First-principles data

r²SCAN+rVV10 with HSE06 band edges run on I-42d ZnSiAs2(100) on P-4m2 Si3Ge(110) [diamond structure (100)], fit 2 (remark: not checked against measurements) finished: VBO (ZnSiAs₂ − Si₃Ge) = 0.05 eV, CBO (ZnSiAs₂ − Si₃Ge) = 0.91 eV
HSE06 run on Si_In at the Au(001)/InP(001) interface, 1.43 x 10^14 cm^-2 (remark: a nearly equal site gives another shift; the reference site may not be converged; an idealized interface; the same calculation in r2SCAN failed its lab check on Si and Ge) finished: interfacial segregation energy relative to bulk InP = -0.71 eV
r²SCAN+rVV10 with HSE06 band edges run on monoclinic TaAs₂ (201̄) on tetragonal AgAlSe₂ (110) (remark: this method failed a lab check: a barrier's change between two metals on one substrate) finished: Schottky barrier Φ_n = 0.89 eV, Schottky barrier Φ_p = 1.42 eV
a dielectric-dependent hybrid + spin-orbit coupling run on Bi₀.₅La₀.₅ScO₃/PbHfO₃ interface on a (001) PbHf₀.₅Sn₀.₅O₃ substrate finished: VBO (Bi0.5La0.5ScO3 − PbHfO3) = -0.140 eV, calculated band gap E_g of Bi0.5La0.5ScO3 = 3.853 eV, calculated band gap E_g of PbHfO₃ = 3.601 eV
r2SCAN run on largely disordered Cd gate on amorphous Al₂O₃, with 4.5 interfacial O atoms per nm² (remark: a learned potential made the glass) finished: metal work function after separation from the dielectric = 4.785 eV
r²SCAN+rVV10 with HSE06 band edges run on Al (111) on a HfO₂ (101) (tetragonal zirconia type) substrate finished: Schottky barrier Φ_n = 2.08 eV; vs experiment: Al on HfO2: Schottky barrier for electrons 2.3 eV (film, zero-field, Al/HfO2/SiO2/Si stack, internal photoemission)
a dielectric-dependent hybrid + spin-orbit coupling run on Ba0.5Ca0.5Zr0.5Ti0.5O3/PbTiO3 on Ba0.5Ca0.5Zr0.5Ti0.5O3(001) (remark: this method failed a lab check: barrier for electrons) finished: CBO (PbTiO₃ − Ba₀.₅Ca₀.₅Zr₀.₅Ti₀.₅O₃) = -0.803 eV
r2SCAN run on HfSi/Ga₂AsSb (001) finished: interfacial energy σ = 0.66 J m⁻²
r²SCAN+rVV10 run on η′-Cu₆Sn₅ (100) deposited on cubic ZnSe (110) finished: shortest interatomic distance across the interface = 2.41 Å, interface dipole Δ = -0.21 eV
r²SCAN+rVV10 run on rhombohedral LaAlO₃ (011̄2) deposited on orthorhombic Ta₃I₇ (001) finished: shortest interatomic distance across the interface = 2.47 Å
r2SCAN run on CaAu₅/ZnO (0001) finished: interfacial energy σ = -0.26 J m⁻²
HSE06 with r²SCAN's spin-orbit shift run on W₀.₅Mo₀.₅S₂/WS₂ van der Waals heterostructure finished: calculated band gap E_g of WS₂ = 2.044 eV, calculated band gap E_g of W0.5Mo0.5S2 = 2.051 eV
r²SCAN+rVV10 run on monolayer ZrS3 on TiS2 finished: unrelaxed interfacial cleavage energy = 0.274 J m⁻², sheet-to-surface distance = 3.262 Å, contact work function = 5.969 eV, vacuum level with the sheet relative to that without it = -0.212 eV
r²SCAN+rVV10 run on P-3m1 ZrTe2(0001) on P42/nmc HfO2(101) (remark: this method failed a lab check: work of separation) finished: interface separation energy = 0.31 J m⁻²
r²SCAN+rVV10 with HSE06 band edges run on V(110) on Ta2O5(111) (B-type pentoxide structure) finished: Schottky barrier Φ_n = 0.49 eV
r²SCAN+rVV10 with HSE06 band edges run on fcc Pt (100) on rhombohedral Ba₂NF (101̄4) (remark: this method failed a lab check: a barrier's change between two metals on one substrate) finished: Schottky barrier Φ_n = 1.24 eV, Schottky barrier Φ_p = 0.59 eV
r2SCAN run on HfRu on InGaAs2(001) finished: interfacial energy σ = 0.85 J m⁻²
r²SCAN+rVV10 with HSE06 band edges run on hexagonal Nb₃Te₄ (101̄0) on cuprite Cu₂O (110) (remark: this method failed a lab check: a barrier's change between two metals on one substrate) finished: Schottky barrier Φ_n = 0.56 eV, Schottky barrier Φ_p = 1.40 eV
r²SCAN with HSE06 band edges run on largely disordered Ca₃Zn gate on amorphous HfSiO₄ (remark: a learned potential made the glass; doubtful) finished: Schottky barrier Φ_p = 5.101 eV
r²SCAN+rVV10 run on V (110) on a MnP-type NiGe (011) substrate finished: separation between the metal and substrate slabs = 1.79 Å
r²SCAN+rVV10 run on zircon-type TbVO₄ (110) deposited on orthorhombic AlInN₂ (100) [wurtzite (11-20)] finished: interface separation energy = 1.59 J m⁻², shortest interatomic distance across the interface = 1.79 Å, interface dipole Δ = -0.60 eV
r²SCAN+rVV10 with HSE06 band edges run on Ni(001) on HfO2(210) (polar orthorhombic hafnia structure) finished: Schottky barrier Φ_n = 2.66 eV; vs experiment: Ni on HfO2: Schottky barrier for electrons 3.4 eV (ALD film on (100) Si, internal photoemission)
r²SCAN+rVV10 run on tetragonal ZrAl₃ (001) deposited on hexagonal MoSe₂ (0001) finished: shortest interatomic distance across the interface = 2.80 Å, interface dipole Δ = -0.15 eV
r²SCAN with HSE06 band edges run on Ca₅Au₃/Ge (111) (remark: this method failed its lab check) finished: Schottky barrier Φ_n = 0.48 eV, Schottky barrier Φ_p = 0.17 eV
r²SCAN+rVV10 run on CuZn (110) on a X1 oxyorthosilicate-type La₂SiO₅ (100) substrate (remark: this method failed a lab check: a work of adhesion's change between two substrates) finished: work of interfacial separation per unit area = 0.81 J m⁻², metal–substrate work of adhesion W_a (not exceeding 2σ_metal) = 0.81 J m⁻², Young contact angle θ_Y = 120 degrees
r²SCAN+rVV10 run on tetragonal YSi₂ (001) deposited on α-B₆O (0001) finished: shortest interatomic distance across the interface = 2.02 Å, interface dipole Δ = -0.27 eV
r²SCAN+rVV10 with HSE06 band edges run on β-Mg₂V₂O₇ (001) on tetragonal MgF₂ (100) finished: VBO (Mg₂V₂O₇ − MgF₂) = 2.73 eV, CBO (Mg₂V₂O₇ − MgF₂) = -2.68 eV
r²SCAN+rVV10 run on hexagonal C (0001) deposited on cubic SrTl (111) finished: interface separation energy = 0.60 J m⁻², shortest interatomic distance across the interface = 2.82 Å, work function of C minus that of SrTl = 1.87 eV
r²SCAN+rVV10 run on hexagonal Zn (0001) deposited on monoclinic V₂O₅ (001) (remark: this method failed a lab check: work of separation) finished: interface separation energy = 0.96 J m⁻²
dielectric-dependent PBE0 run on amorphous Si0.9P0.1O2.05 on 4H-SiC (remark: a learned potential made the glass) finished: calculated E_g of the dielectric = 9.717 eV
HSE06 + spin-orbit coupling run on Ga₀.₀₆₂₅Al₀.₉₃₇₅Sb/InAs interface on a (001) GaSb substrate finished: CBO (InAs − Ga0.0625Al0.9375Sb) = -1.387 eV, VBO (Ga0.0625Al0.9375Sb − InAs) = 0.226 eV, calculated band gap E_g of Ga0.0625Al0.9375Sb = 1.423 eV, calculated band gap E_g of InAs = 0.263 eV
r²SCAN+rVV10 run on tetragonal Ga₂AsP (100) [zincblende (110)] on tetragonal ZnSnP₂ (110) (remark: not checked against measurements) finished: VBO (Ga₂AsP − ZnSnP₂) = 0.10 eV, CBO (Ga₂AsP − ZnSnP₂) = 0.21 eV